First-principles data

Calculations on AuAlS2 in P42/m, #84 with r²SCAN yield a mean electron effective mass of 0.57 m_e.
Calculations on Cs3NbO2S2 in Imm2, #44 with vdW-DF3-opt1 yield a mean electron effective mass of 0.60 m_e.
With GGA-PBEsol, we obtain for CsSe3Cl in R3m, #160 a mean electron effective mass of 2.41 m_e.
Calculations on PbHfS3 in R3c (-0.8% biaxial strain in the (0001) plane) with LDA yield a mean electron effective mass of 0.37 m_e.
With GFN1-xTB (tight binding), we obtain for ZrS3 in P21/m, #11 (-2.25% strain along [001], no Poisson relaxation) (remark: doubtful: it relaxed to a cell whose proportions differ from the given one's by over 8%) a mean electron effective mass of 1.20 m_e.
With r²SCAN, we obtain for HfTiO4 in Pmmn, #59 a mean electron effective mass of 1.04 m_e.
Calculations on Kr in Fm-3m, #225 (external pressure of 4 GPa) with HSE06+D3 yield a mean electron effective mass of 0.38 m_e. As measured, Kr (solid, Fm-3m) at ambient pressure has an electron mass of 0.5 m_e (from Wannier series of methyl iodide impurity, impurity absorption spectra).
Calculations on C16H6F4N2O2 in P21/c (at 2 GPa) with LDA yield a mean electron effective mass of 3.65 m_e.
Calculations on Rb2I3BrF2 in Cmcm, #63 (ordered, space group Amm2, 50% unlike pairs) with optB88-vdW yield a mean electron effective mass of 0.39 m_e.
Calculations on cooperite (PtS) (ε_biax = -0.75% in the (001) plane) with rSCAN yield a mean electron effective mass of 1.08 m_e.
Calculations on MgCd2Zn3Te6 in Cm (-2.25% biaxial strain in the (010) plane, other dimensions held) with GGA-PBEsol yield a mean electron effective mass of 0.10 m_e.
With rSCAN, we obtain for CTe2 in Pbcn, #60 (external pressure of 0.5 GPa) (remark: doubtful) a mean electron effective mass of 0.60 m_e.
With GGA-PBEsol, we obtain for CaAgTeF in P4/nmm, #129 (+1% strain along [001], no Poisson relaxation) a mean electron effective mass of 0.21 m_e.
Calculations on ZrTiPd2Si2 in P-4m2, #115 with vdW-DF-cx (remark: doubtful) yield a mean electron effective mass of 0.80 m_e.
With r²SCAN, we obtain for ZnTl3AsSe4 in P1, #1 a mean electron effective mass of 0.06 m_e.
With MS0, we obtain for LiBSe2 in I-42d, #122 (-1.5% strain along [001], no Poisson relaxation) a mean electron effective mass of 0.40 m_e.